First-principles data

r2SCAN, against HSE06's band edges predicts that the V_Sc defect in Sc3IrO6 (R-3) has an energy separation between the deepest defect level and the nearest band edge of 1.68 eV.

a hydrogen-like model (on r2SCAN's band mass) predicts that Li on Be's site in BeSnAsP (Cc) (remark: a hydrogen-like estimate) has an energy separation between the deepest defect level and the nearest band edge of 0.03 eV and a dopant acceptor ionization energy EA − EV of 0.03 eV.

r2SCAN+rVV10, against HSE06's band edges gives the H_i defect in Ba3In2P4 (C2/c) an energy separation between the deepest defect level and the nearest band edge of 0.77 eV, a donor transition level below the conduction band minimum of 1.05 eV, an acceptor level above the VBM of 0.77 eV and an E_f(H_i⁺, EF = E_VBM) of 0.30 eV.

r2SCAN, against HSE06's band edges gives the Mg_i defect in Bi6MoO12 (R-3) an energy separation between the deepest defect level and the nearest band edge of 0.39 eV.

r2SCAN, against HSE06's band edges predicts that the Ga_i defect in orthorhombic scandium(III) molybdate has an energy separation between the deepest defect level and the nearest band edge of 2.27 eV.

a hydrogen-like model (on r2SCAN+rVV10's band mass) predicts that the H_i defect in CuHg2InSe4 (Cm) (remark: a hydrogen-like estimate) has an energy separation between the deepest defect level and the nearest band edge of 0.01 eV and a donor transition level below the conduction band minimum of 0.01 eV.

r2SCAN, against HSE06's band edges predicts that the Ag_Al defect in GaAlAsP (R3m) has an energy separation between the deepest defect level and the nearest band edge of 0.86 eV.

r2SCAN, against HSE06's band edges gives the Mn_i defect in ordered AlAs0.5P0.5 (P-4m2) an energy separation between the deepest defect level and the nearest band edge of 0.82 eV.

r2SCAN+rVV10, against HSE06's band edges gives the Na_Cd defect in ordered CdTe0.5Se0.5 (P-4m2) an energy separation between the deepest defect level and the nearest band edge of 0.28 eV, an acceptor level above the VBM of 0.28 eV and an acceptor-related emission peak energy of 0.86 eV.

r2SCAN, against HSE06's band edges gives the Mg_i defect in Ca2MgO3 (P-3m1) an energy separation between the deepest defect level and the nearest band edge of 0.64 eV.

r2SCAN+rVV10, against HSE06's band edges predicts that the H_i defect in NaAgCl4 (P21/c) has an energy separation between the deepest defect level and the nearest band edge of 0.93 eV, a donor transition level below the conduction band minimum of 0.95 eV and an E_f(H_i⁺, EF = E_VBM) of -1.05 eV.

r2SCAN+rVV10, against HSE06's band edges gives the C_Te defect in ScSb3Te6 (R-3m) an energy separation between the deepest defect level and the nearest band edge of 0.27 eV, a photon energy ħω_max at the maximum of the defect emission band of 0.57 eV and a classical capture barrier of 0.61 eV.